{"formula": "In0.75Al0.25P/In0.875Al0.125As interface on InP(001)", "xc": "HSE06 with spin–orbit coupling", "electron barrier from the first layer into the second [eV]": -0.624, "hole barrier from the first layer into the second [eV]": -0.535, "calculated first layer's gap [eV]": 1.759, "calculated second layer's gap [eV]": 0.600}
{"formula": "Au (111)/YTaO4 (−111)", "xc": "r2SCAN+rVV10", "remark": "this method failed a lab check: a work of adhesion's change between two substrates", "work of separation [J/m²]": 0.59, "work of adhesion (at most twice the metal's surface energy) [J/m²]": 0.59, "contact angle [degrees]": 121}